Computed values

[DFT (PBEsol)] ordered HgSn₀.₅Si₀.₅As₂ (I4̄), +2% biaxial strain in the (001) plane (remark: without LO-TO splitting): highest phonon wavenumber at q = 0 (without LO–TO splitting) = 352 cm-1
[B1WC] NaPPtS₄ (I4/mcm), at 0.5 GPa: computed energy band gap = 2.5 eV